First-principles data

Q: What does HSE06 give for a zirconium-for-silicon substitution complexed with a zirconium-for-silicon substitution ($\mathrm{Zr_{Si}}$–$\mathrm{Zr_{Si}}$) in low quartz (silica) (charge -1, spin 1/2, about C1 symmetry, nucleus: Si with 4 O at 1.58 to 1.63 Å, 5.15 Å from the atom with the most spin) (remark: a lower, rearranged state exists; the isotropic part lacks core polarization)?
A: The ²⁹Si a$_{iso}$ is -9.63 MHz and the axial spin-dipolar term b of the ²⁹Si A-tensor (A∥ = a$_{iso}$ + 2b) is -0.78 MHz.

Task: estimate the G0W0@ωB97X-D3(BJ)//ωB97X-D3(BJ) result for gaseous Te(OH)(OtBu) (name: (tert-butoxo)(hydroxo)tellurium) (remark: not checked against measurements).
Answer: vertical ionization energy from occupied level 2 (counted from the HOMO, degenerate levels as one) 10.4 eV, vertical ionization energy from occupied level 3 (counted from the HOMO, degenerate levels as one) 10.8 eV, vertical ionization energy from occupied level 4 (counted from the HOMO, degenerate levels as one) 12.1 eV, vertical ionization energy from occupied level 5 (counted from the HOMO, degenerate levels as one) 12.6 eV, vertical ionization energy from occupied level 6 (counted from the HOMO, degenerate levels as one) 13.0 eV and vertical ionization energy from occupied level 7 (counted from the HOMO, degenerate levels as one) 13.1 eV

Task: estimate the RPBE result for a single tin atom on the (100) face of tantalum (remark: the same calculation in r2SCAN+rVV10 missed its lab check on barriers).
Answer: hopping barrier along the easiest diffusion direction 1.481 eV and exchange diffusion barrier with a surface atom 2.025 eV

Task: estimate the r2SCAN result for tantalum in place of an nickel atom in amorphous Ni$_{55}$W$_{45}$ (mean across local environments, one per site) (remark: this method missed its lab check; a learned potential made the glass; only 1 site gave a value; sites were chosen for an easy hop of the host's atom).
Answer: difference in vacancy-mediated diffusion activation energy from Ni self-diffusion, taken as barrier difference less vacancy binding energy -0.80 eV

Task: estimate the RPBE ΔSCF on r²SCAN+rVV10 geometries result for a C atom (bonded to 3 H and N; one of 8 alike) of intact adsorbed Zr(NMe2)4 on (2×2)-O_hcp/Ru(0001) at θ_O = 0.25 (surface coverage 0.99 nm⁻²) (remark: not checked against measurements).
Answer: core-level C 1s binding-energy shift (relative to C bonded to 3 H and N in gaseous Zr(NMe2)4, a mean over 8 such atoms, after adding the adsorbate-free surface's work function) -1.15 eV

Task: estimate the BEEF-vdW on rev-vdW-DF2 geometries result for an ordered monolayer of the alcohol C18H38O (R-OH → RO* + ½ H2, R = octadecyl) on clean Au(111) (Γ = 3.92 molecules nm⁻², 2/cell) (remark: this kind of calculation missed its lab check; such changes were mostly too negative; without the herringbone reconstruction).
Answer: work function difference (coated minus uncoated) -0.61 eV

Q: What does one-shot HSE06 on r²SCAN+rVV10 orbitals and geometries give for an isolated (11-20)-oriented La$_2$O$_3$ film with 9 cation layers, taken from the hexagonal P-3m1 structure (indexed with a = 3.9 Å, b = 3.9 Å, c = 6.1 Å, no adsorbates) (remark: not checked against measurements; the k-mesh can miss a band edge)?
A: The electron affinity from the bulk CBM, averaged over both surfaces is -0.33 eV.

Task: estimate the PBEsol result for randomly distributed substitutional Hf on Rh sites in rhodium metal (Fm-3m, #225) (12.0 defects per 100 lattice sites).
Answer: typical nearest-neighbour Hf–Hf separation 3.00 Å, typical shortest Hf–Rh distance for each Hf atom 2.64 Å and typical nearest-neighbour Rh–Rh separation 2.65 Å

Task: estimate the transition-state theory on PBEsol with r²SCAN+rVV10's prefactor result for one Mn atom adsorbed on the Cu(110) slab with an applied equibiaxial tensile strain of 1.5% (remark: not checked against measurements; only a scale, as the barrier is under 3 kT).
Answer: hopping rate per path in the easiest direction at 400 °C 1.4e+11 s⁻¹

Task: estimate the RPBE//rev-vdW-DF2 result for conversion of Mo(N(CH$_3$)$_2$)4(NH$_3$)* to Mo(N(CH$_3$)$_2$)4(NH$_2$)* + H* on the Mo/N-terminated (001) facet of β-Mo$_2$N (remark: the barrier may be far too high, as the path may not begin at the reactant's lowest pose; only an estimate, as no saddle converged).
Answer: activation barrier relative to the adsorbed reactant 0.61 eV

Q: What does r²SCAN+rVV10 give for a C atom (bonded to 3 H and C; one of 3 alike) of intact adsorbed (2,4-dimethylpentadienyl)(ethylcyclopentadienyl)ruthenium on clean Mo(110) (surface coverage 0.89 nm⁻²) (remark: partly dissociated, with a bond stretched by over 18%)?
A: The height relative to the topmost heavy atom of the surface before adsorption is 4.7 Å.

Q: What does RPBE on r²SCAN geometries give for vacancy-mediated migration of tin in niobium trialuminide (I4/mmm, #139) (on the Al sublattice, in a pair with one Al vacancy) (remark: not checked against measurements; activation energies built on it missed their lab check)?
A: The barrier to migration parallel to the (001) plane is 0.97 eV, the upper limit on the migration energy for diffusion in all three dimensions is 1.60 eV and the highest transition-state energy among the impurity hops, referenced to the ground-state impurity–vacancy complex is 0.82 eV.

Q: What does r2SCAN give for layered hexagonal GaN alloyed with Zn and W (6.25% and 2.08% of the cation sublattice, respectively), flat layers imposed (relaxed lattice parameters and positions (zero stress), one Ga$_{44}$Zn$_3$WN$_{48}$ SQS, no configurational averaging) (remark: the same calculation in HSE06 missed its lab check)?
A: The calculated band gap (counting any defect levels) is 1.71 eV.

Q: What does RPBE on r²SCAN geometries give for vacancy-mediated migration of gold in Ru1 Ti1 (Pm-3m, #221) (on the Ti sublattice, in a pair with one Ti vacancy) (remark: the same calculation in r2SCAN missed its lab check; may not be converged with the cell's size; an upper bound)?
A: The activation energy of diffusion at a fixed vacancy concentration is 2.67 eV.

Q: What does HSE06 give for a nickel interstitial defect ($\mathrm{Ni_{i}}$) in alpha-aluminum oxide (charge +1, spin 1/2, about Ci symmetry, nucleus: Ni with 6 O at 2.01 to 2.13 Å and 2 Al at 2.18 Å, part of the defect and with the most spin)?
A: The Voronoi atomic spin population ρ is 0.908 electrons, the s-projected spin magnetization within the atom's PAW sphere is 0.005 electrons and the d-projected spin magnetization within the atom's PAW sphere is 0.905 electrons.

Q: What does DD-PBE0 give for an interstitial N2 molecule in amorphous In-Ga-Zn oxide (In:Ga:Zn = 5:1:6) (mean over sites beside voids) (remark: a learned potential made the glass; not checked against measurements; a lower hop is often missed; one hop doesn't show how mobile it is)?
A: The E$_{mig}$ of the lowest-barrier single jump of N$_2$ at q = 0 is 1.74 eV.